DFT results

When Mg5Te3Se2 (I-4m2) is calculated with r2SCAN meta-GGA, the net spin moment is 0.00 Bohr magnetons per atom.

When BiSb3Te6 (R-3m) is calculated with r²SCAN+rVV10, the net spin moment is 0.00 Bohr magnetons per atom.

We ran r²SCAN+rVV10 on CuPdMg3 (P213) and found that its net spin moment is 0.00 Bohr magnetons per atom.

When Zn2Mg5 (Ibam) is calculated with r2SCAN meta-GGA, the net spin moment is 0.00 Bohr magnetons per atom.